According to PBE0, Ga$_{5}$N$_{3}$As$_{2}$ (C2) has a calculated E$_{g}$ of 2.16 eV.
According to mBEEF, the (11-20) facet of hafnium tantalum niobium nitride HfTa$_{2}$NbN$_{4}$ (P3m1) (thickness t = 7.5 Å) has a calculated E$_{g}$ of 0.00 eV.
According to hybrid DFT (HSE06), the (100) facet of Mg$_{3}$ZnGa$_{4}$ intermetallic (Immm) (thickness t = 4.5 Å) has a calculated E$_{g}$ of 0.00 eV.
At the hybrid DFT (HSE06) level, the (100) facet of LaPtGa$_{3}$ intermetallic (I4mm) (thickness t = 8.7 Å) shows a calculated E$_{g}$ of 0.00 eV.
According to DFT (r2SCAN), ZrPd$_{8}$ intermetallic (Immm) has a calculated E$_{g}$ of 0.00 eV.
At the hybrid DFT (HSE06) level, the (010) surface of TlF (Pmmn) (8.9 Å film) shows a calculated E$_{g}$ of 4.24 eV.
At the DFT-PBEsol level, the barium tin sulfide Ba$_{5}$SnS$_{6}$ (C2/m) shows a calculated E$_{g}$ of 1.70 eV.
According to DFT (r2SCAN), the (100) facet of Ir$_{8}$Co intermetallic (I4/mmm) (thickness t = 4.0 Å) has a calculated E$_{g}$ of 0.00 eV.
According to AM05, the (11-20) surface of Y3C2 (R-3m) (5.4 Å film) has a calculated E$_{g}$ of 0.00 eV.
At the WC level, the (100) surface of VO (P4/nmm) (7.0 Å film) shows a calculated E$_{g}$ of 0.00 eV.
According to DFT-PBEsol, the (100) facet of sodium magnesium tin selenide Na$_{2}$MgSnSe$_{4}$ (I-4) (thickness t = 17.2 Å) has a calculated E$_{g}$ of 1.57 eV.
At the HISS level, the (110) facet of MgNi$_{2}$Al intermetallic (Fm-3m) (thickness t = 6.2 Å) shows a calculated E$_{g}$ of 0.00 eV.
At the hybrid DFT (HSE06) level, the (110) facet of InTeS (Cmcm) (thickness t = 11.3 Å) shows a calculated E$_{g}$ of 0.00 eV.
According to vdW-DF3-opt1, the barium hafnium phosphide BaHfP$_{2}$ (C2/m) has a calculated E$_{g}$ of 0.00 eV.
According to hybrid DFT (HSE06), the (110) facet of manganese iron germanide MnFe$_{2}$Ge (F-43m) (thickness t = 6.0 Å) has a calculated E$_{g}$ of 0.00 eV.
At the HSE06+D3(BJ) level, Pt$_{4}$S$_{2}$Se$_{3}$Te$_{3}$ (Cm) shows a calculated E$_{g}$ of 0.00 eV.
According to hybrid DFT (HSE06), the (11-20) facet of tantalum tungsten nitride TaW$_{3}$N$_{4}$ (P-6m2) (thickness t = 4.3 Å) has a calculated E$_{g}$ of 0.00 eV.
At the DFT-PBEsol level, the (100) surface of Ag2AlBO4 (I-4) (7.2 Å film) shows a calculated E$_{g}$ of 1.07 eV.
At the hybrid DFT (HSE06) level, the (110) surface of TaIr (P4/mmm) (6.0 Å film) shows a calculated E$_{g}$ of 0.00 eV.
At the hybrid DFT (HSE06) level, the (001) surface of NaMoF6 (Fm-3m) (8.4 Å film) shows a calculated E$_{g}$ of 2.24 eV.
According to HISS, the (100) surface of LaNiRuGe2 (I-4m2) (12.2 Å film) has a calculated E$_{g}$ of 0.00 eV.
According to hybrid DFT (HSE06), the hafnium palladium phosphide HfPd$_{2}$P$_{2}$ (P-3m1) has a calculated E$_{g}$ of 0.00 eV.
According to DFT-PBEsol, NiPt$_{7}$Cu intermetallic (Imm2) has a calculated E$_{g}$ of 0.00 eV.
At the hybrid DFT (HSE06) level, KRb2TiCl6 (R-3) shows a calculated E$_{g}$ of 2.80 eV.
At the HSE06+D3(BJ) level, a 2D form of platinum palladium selenide Pt$_{2}$PdSe$_{6}$ (P-31m) (2 ML) shows a calculated E$_{g}$ of 0.61 eV.
At the hybrid DFT (HSE06) level, the (001) facet of Y$_{3}$Fe$_{4}$Ga$_{4}$ intermetallic (I-43m) (thickness t = 3.6 Å) shows a calculated E$_{g}$ of 0.00 eV.
According to hybrid DFT (HSE06), BaCa2MgSnSiO8 (P3) has a calculated E$_{g}$ of 5.05 eV.
According to hybrid DFT (HSE06), the francium potassium niobium oxide FrK$_{2}$NbO$_{4}$ (I-42m) has a calculated E$_{g}$ of 5.09 eV.
At the DFT (r2SCAN) level, the strontium lanthanum oxide Sr$_{2}$La$_{2}$O$_{5}$ (Cmce) shows a calculated E$_{g}$ of 3.92 eV.
According to PBEsol+DMFT, the (110) facet of Fe$_{3}$Al$_{5}$ intermetallic (P4/mmm) (thickness t = 4.1 Å) has a calculated E$_{g}$ of 0.00 eV.
According to hybrid DFT (HSE06), the (110) surface of CoPdNi2 (P4/mmm) (3.6 Å film) has a calculated E$_{g}$ of 0.00 eV.
According to hybrid DFT (HSE06), the (100) facet of Ni$_{2}$ScB$_{2}$C (I4/mmm) (thickness t = 6.7 Å) has a calculated E$_{g}$ of 0.00 eV. As measured, bulk Ni2ScB2C (I4/mmm) has a band gap of 0 eV (a metal, no gap).